PBEsol gives Al_Si in ordered MgGe0.5Si0.5N2 (space group Pc) (1 out of 4) a lattice constant a of 5.092 Å, a lattice constant b of 5.443 Å, a lattice constant c of 8.300 Å, a mean distance from the doped site to its 4 nearest neighbours of 1.868 Å and a change in volume per atom of 1.457 %.
r²SCAN predicts that S_B in hexagonal rhenium diboride (1 out of 16) has a lattice constant a of 2.944 Å, a lattice constant c of 7.507 Å, a mean distance from the doped site to its 3 nearest neighbours of 2.027 Å and a change in volume per atom of 3.124 %.
PBE predicts that ordered Ge0.25Si0.75O2 (space group Cmmm) has a lattice constant a of 6.048 Å, a lattice constant b of 6.100 Å and a lattice constant c of 5.493 Å.
PBEsol gives rock-salt NaF (space group Fm-3m) a lattice constant a of 4.628 Å, a density of 2.814 g/cm³, a mean distance to the nearest neighbour of 2.314 Å and a mean distance from Na to its 6 nearest neighbours of 2.314 Å. Experimentally, it has a = 4.619 Å (villiaumite) and a density of 2.79 g/cm³ (villiaumite, cubic).
PBEsol gives Zr_Nb in NbRuAl2 (space group I-4m2) (x_Zr = 12.5%) a lattice constant a of 4.002 Å, a lattice constant c of 7.549 Å, a mean distance from the doped site to its 12 nearest neighbours of 2.839 Å and a change in volume per atom of 1.071 %.
PBEsol gives Mg2LaTaO6 (space group R-3) a lattice constant a of 5.567 Å, a lattice constant c of 14.28 Å, a density of 6.039 g/cm³, a mean distance to the nearest neighbour of 2.044 Å and a shortest distance between two atoms of 2.000 Å.
PBEsol gives Ge11AsSi4 (space group P3m1) (far pair) a lattice constant a of 7.998 Å, a lattice constant c of 12.84 Å and a shortest distance between the two As atoms of 5.595 Å.
PBEsol predicts that Si6CN7 (space group Pm) (closely spaced dopants) has a lattice constant a of 7.688 Å, a lattice constant b of 5.849 Å, a lattice constant c of 7.695 Å and a shortest distance between the two C atoms of 2.864 Å.
PBEsol predicts that Ge2Si (space group P3m1) (biaxially strained by +4.5% in the (0001) plane ({111} in cubic notation)) has a lattice constant a of 4.138 Å and a lattice constant c of 9.517 Å.
PBEsol gives AgCu3O2 (space group Cmce) a lattice constant a of 5.686 Å, a lattice constant b of 6.955 Å, a lattice constant c of 8.368 Å, a density of 6.634 g/cm³, a mean distance to the nearest neighbour of 1.874 Å and a shortest distance between two atoms of 1.814 Å.
PBEsol gives Cd_Zn (site 2 of 5) in zinc sulphide (space group Cm) (1 out of 15) a lattice constant a of 6.597 Å, a lattice constant b of 3.808 Å, a lattice constant c of 15.74 Å, a mean distance from the doped site to its 4 nearest neighbours of 2.489 Å and a change in volume per atom of 1.529 %.
PBEsol predicts that Ge_Al (site 5 of 8) in ordered AlP0.75As0.25 (space group Pm) (x_Ge = 12.5%) has a lattice constant a of 9.548 Å, a lattice constant b of 3.917 Å, a lattice constant c of 9.572 Å, a mean distance from the doped site to its 4 nearest neighbours of 2.413 Å and a change in volume per atom of 0.038 %.
rVV10 predicts that Co substituting for Cr in rhombohedral CrCl3 (space group R-3) (1 in 8) has a lattice constant a of 5.962 Å, a lattice constant c of 17.13 Å, a mean distance from the doped site to its 6 nearest neighbours of 2.286 Å and a change in volume per atom of -0.976 %.
PBEsol gives Ba2ZrSnO6 (space group P4/mmm) a lattice constant a of 4.166 Å, a lattice constant c of 8.260 Å, a density of 6.726 g/cm³, a mean distance to the nearest neighbour of 2.238 Å and a mean distance from Sn to its 6 nearest neighbours of 2.071 Å.
LDA predicts that Zn substituting for Si (site 1 of 2) in PtPdSi2 (space group Pmn21) (1 in 16) has a lattice constant a of 3.508 Å, a lattice constant b of 5.539 Å, a lattice constant c of 5.983 Å, a mean distance from the doped site to its 8 nearest neighbours of 2.618 Å and a change in volume per atom of -0.173 %.
rVV10 gives Cd_In (4-fold site) in Zn3In2Te6 (space group P3m1) (1 out of 6) a lattice constant a of 4.392 Å, a lattice constant c of 21.43 Å, a mean distance from the doped site to its 4 nearest neighbours of 2.856 Å and a change in volume per atom of -0.239 %.
LDA gives ScZrCo2In (space group Cmmm) a lattice constant a of 9.662 Å, a lattice constant b of 9.947 Å, a lattice constant c of 3.296 Å, a density of 7.734 g/cm³, a mean distance to the nearest neighbour of 2.540 Å and a mean distance from Zr to its 6 nearest neighbours of 2.629 Å.
PBE gives potassium tetrafluoroaluminate (space group I-4m2) a lattice constant a of 7.315 Å, a lattice constant c of 3.764 Å, a density of 2.343 g/cm³, a mean distance to the nearest neighbour of 1.892 Å and a shortest distance between two atoms of 1.705 Å.
r²SCAN gives ordered ZnS0.8Te0.2 (space group I-4m2) a lattice constant a of 3.926 Å, a lattice constant c of 27.49 Å, a density of 4.569 g/cm³, a mean distance to the nearest neighbour of 2.377 Å and a shortest distance between two atoms of 2.354 Å.
PBEsol gives In5AlSb6 (space group Pmm2) a lattice constant a of 4.567 Å, a lattice constant b of 13.73 Å and a lattice constant c of 6.444 Å.
PBE predicts that BiYO3 (space group P3m1) has a lattice constant a of 3.761 Å, a lattice constant c of 6.044 Å, a density of 7.758 g/cm³, a mean distance to the nearest neighbour of 2.326 Å and a shortest distance between two atoms of 2.274 Å.
PBEsol predicts that N_O (site 1 of 2) in titanium dioxide (space group Imma) (+3% equibiaxial strain parallel to (100), N doping level 2.78%) has a lattice constant a of 3.688 Å, a lattice constant b of 3.886 Å, a lattice constant c of 9.839 Å, a mean distance from the doped site to its 3 nearest neighbours of 2.000 Å and a change in volume per atom of 0.357 %.
PBE predicts that Hf_Ti in titanium monosilicide (space group Cmmm) (1 out of 16) has a lattice constant a of 3.661 Å, a lattice constant b of 4.245 Å, a lattice constant c of 3.815 Å, a mean distance from the doped site to its 12 nearest neighbours of 2.831 Å and a change in volume per atom of 1.488 %.
r²SCAN predicts that Tl_Hg (next to 4 Se) in Hg2Zn4Se5Te (space group P3m1) (x_Tl = 25%) has a lattice constant a of 4.133 Å, a lattice constant c of 21.28 Å, a mean distance from the doped site to its 4 nearest neighbours of 2.910 Å and a change in volume per atom of 1.624 %.
PBEsol predicts that Ag_Mg in CaMgNi4 (space group F-43m) (1 out of 4) has a lattice constant a of 6.899 Å, a mean distance from the doped site to its 16 nearest neighbours of 2.890 Å and a change in volume per atom of -0.321 %.
PBEsol gives ordered GeS0.5Te0.5 (space group Cm) a lattice constant a of 7.090 Å, a lattice constant b of 3.977 Å, a lattice constant c of 6.797 Å, a density of 5.600 g/cm³, a mean distance to the nearest neighbour of 2.599 Å and a β of the conventional cell of 109.3 °.
PBEsol gives Ga3NAs2 (space group P3m1) a lattice constant a of 3.747 Å and a lattice constant c of 9.254 Å.
PBEsol gives Fe_Al in ScAl (space group R-3m) (biaxial ε∥ = +4.5% on (111), doping level 1/16) a lattice constant a of 4.943 Å, a lattice constant c of 5.723 Å, a mean distance from the doped site to its 8 nearest neighbours of 2.879 Å and a change in volume per atom of -0.662 %.
PBE predicts that ordered Si2.5Ge0.5C2 (space group Cm) has a lattice constant a of 5.582 Å, a lattice constant b of 16.66 Å and a lattice constant c of 3.133 Å.
PBE predicts that SnSi3CGe3 (space group R3m) has a lattice constant a of 3.873 Å and a lattice constant c of 38.06 Å.
PBEsol predicts that Zn_Cd in ordered Cd0.5Hg0.5S0.5Se0.5 (space group R3m) (1 out of 7) has a lattice constant a of 4.215 Å, a lattice constant c of 20.60 Å, a mean distance from the doped site to its 4 nearest neighbours of 2.418 Å and a change in volume per atom of -1.659 %.
PBEsol predicts that CdSiN2 (space group R3m) has a lattice constant a of 3.130 Å, a lattice constant c of 17.12 Å, a density of 5.782 g/cm³, a mean distance to the nearest neighbour of 1.831 Å and a shortest distance between two atoms of 1.631 Å.